PBEsol on HSE06 geometries gives an O vacancy (charge 0; 3.5 Å into the amorphous HfO2 from the SiO2/HfO2 interface nearest the channel's upper face; nearest its centre are Hf at 2.0 Å, Hf at 2.1 Å and O at 2.1 Å) in a stack of HfO2/SiO2/(110) Si heterostructure (remark: atoms' shifts narrowly missed their lab check; one small model of the interface) a change in O 1s binding energy on introducing the defect (initial-state model, 2-atom average at 3.4 Å from the defect centre) of -0.10 eV, an initial-state contribution to the defect-induced O 1s binding-energy shift of an atom 3.6 Å from the defect's center of 0.48 eV and an initial-state contribution to the defect-induced O 1s binding-energy shift of an atom 3.8 Å from the defect's center of -0.20 eV.
PBEsol on HSE06 geometries predicts that an O vacancy with added N (charge +2; spin moment 1 μB; 0.6 Å into the amorphous HfO2 from the interface; nearest its centre are N at 0.0 Å, O at 1.4 Å and Ga at 2.0 Å) in a stack of all-amorphous HfO2-on-InGaZn4O7 stack (remark: atoms' shifts narrowly missed their lab check; one small model of the interface; includes a wider rearrangement of the stack) has an initial-state contribution to the defect-induced O 1s binding-energy shift of an atom 1.4 Å from the defect's center of 3.16 eV, an initial-state contribution to the defect-induced Ga 2p binding-energy shift of an atom 2.0 Å from the defect's center of 0.39 eV, an initial-state contribution to the defect-induced Hf 4f binding-energy shift of an atom 2.3 Å from the defect's center of -0.13 eV, an initial-state O 1s binding-energy shift caused by the defect (one atom 2.8 Å from the defect's centre, the 4th highest in value of 4 sorts there) of -0.21 eV, a change in O 1s binding energy on introducing the defect (initial-state model, single-atom value, 3rd highest among 4 kinds of site 2.8 Å from the defect centre) of 0.06 eV and a defect-induced initial-state O 1s binding-energy shift for one atom 2.8 Å from the defect center (2nd highest value among 4 site types at that distance) of 0.34 eV.
PBEsol on HSE06 geometries predicts that an O vacancy with added H (charge 0; spin moment 1 μB; 0.3 Å into the amorphous Si4O5N2 from the interface; nearest its centre are H at 0.3 Å, Si at 1.5 Å and Si at 2.1 Å) in a stack of Si4O5N2 on Si(001) (remark: atoms' shifts narrowly missed their lab check; one small model of the interface) has an initial-state contribution to the defect-induced O 1s binding-energy shift of an atom 3.3 Å from the defect's center of -0.01 eV, an initial-state contribution to the defect-induced Si 2p binding-energy shift of an atom 3.5 Å from the defect's center of 0.05 eV, an initial-state contribution to the defect-induced Si 2p binding-energy shift of an atom 3.6 Å from the defect's center of 0.10 eV, an initial-state contribution to the defect-induced O 1s binding-energy shift of an atom 3.6 Å from the defect's center of 0.08 eV, a defect-induced Si 2p XPS binding energy shift in the initial-state approximation for the one atom of the lower-valued of 2 types located 3.7 Å from the center of the defect of -0.03 eV and a mean initial-state Si 2p core-electron binding energy shift (ΔCEBE) induced by the defect on 2 atoms lying 3.7 Å from its centre, the higher in value of 2 classes at that radius of 0.06 eV.
PBEsol on HSE06 geometries gives interstitial H (charge +1; 1.7 Å into the amorphous GeO2 from the interface; nearest its centre are H at 0.0 Å, O at 1.0 Å and O at 1.7 Å) in a stack of GeO2/Ge(001) (remark: atoms' shifts narrowly missed their lab check; one small model of the interface) an initial-state contribution to the defect-induced O 1s binding-energy shift of an atom 3.6 Å from the defect's center of 0.35 eV, a defect-induced O 1s XPS binding energy shift in the initial-state approximation for the one atom of the lower-valued of 2 types located 3.7 Å from the center of the defect of 0.35 eV and a defect-induced ΔEB(O 1s) (initial state, one atom 3.7 Å from the defect center, higher of 2 distinct values there) of 0.89 eV.
PBEsol on HSE06 geometries gives an O vacancy with added N (charge +4; spin moment 1 μB; 1.5 Å into the amorphous Al2O3 from the interface; nearest its centre are N at 0.0 Å, O at 1.3 Å and O at 1.3 Å) in a stack of all-amorphous Al2O3-on-InGaZnO4 stack (remark: atoms' shifts narrowly missed their lab check; one small model of the interface; includes a wider rearrangement of the stack; an unsure alignment; atoms move off their sites) a defect-induced O 1s XPS binding energy shift in the initial-state approximation for the one atom of the lower-valued of 2 types located 3.1 Å from the center of the defect of 0.58 eV, a defect-induced ΔEB(O 1s) (initial state, one atom 3.1 Å from the defect center, higher of 2 distinct values there) of 1.22 eV, a mean defect-induced chemical shift of the oxygen 1s binding energy (initial state, 2 atoms, lower-valued of 2 environments at 3.2 Å from the defect centre) of 0.26 eV, a defect-induced ΔEB(O 1s) (initial state, one atom 3.2 Å from the defect center, higher of 2 distinct values there) of 0.70 eV, an initial-state contribution to the defect-induced Ga 2p binding-energy shift of an atom 3.2 Å from the defect's center of 0.23 eV and an initial-state contribution to the defect-induced O 1s binding-energy shift of an atom 3.3 Å from the defect's center of 0.25 eV.